rev-vdW-DF2//r2SCAN+rVV10 gives Mo(CO)6 adsorbed on OH-terminated amorphous SiO<sub>2</sub> (4.1 OH nm⁻²) (1.45 nm² supercell) (remark: not checked against measurements; one patch of a glass that a learned potential made; the slab has a lower form) an energy change on adsorption of the intact molecule (negative if bound) of -0.64 eV.
optB88-vdW//r2SCAN+rVV10 predicts that tetrakis(dimethylamido)zirconium adsorbed on a full inhibitor layer of acetic acid (bound by AcOH → C2H3O2* + ½ H2; 5.6 per nm²), less one molecule per cell, on TiN (100), bare (1.78 nm² supercell) (remark: not checked against measurements; its electronic state is in doubt) has an energy change on adsorption of the intact molecule (negative if bound) of -1.42 eV.
HSE06-D3(BJ)//r2SCAN+rVV10 predicts that H2 adsorbed on a full inhibitor layer of hexafluoroacetylacetone (enol) (bound by Hhfac + NH2* → C5HO2F6* + NH3; 1.7 per nm²) on amorphous Si<sub>3</sub>N<sub>4</sub> with 4.3 NH<sub>2</sub> and 4.3 NH per 100 Å² of surface (1.16 nm² supercell) (remark: r2SCAN+rVV10 missed its lab check on layers' densities and losses; one patch of a glass that a learned potential made; the slab has a lower form) has an energy change on adsorption of the intact molecule (negative if bound) of -0.06 eV.
rev-vdW-DF2//r2SCAN+rVV10 predicts that tetrakis(dimethylamido)hafnium adsorbed on a full inhibitor layer of ethanethiol (bound by EtSH → C2H5S* + ½ H2; 6.1 per nm²), less one molecule per cell, on Cu(111) (clean surface) (1.48 nm² supercell) (remark: not checked against measurements) has an energy change on adsorption of the intact molecule (negative if bound) of -0.63 eV.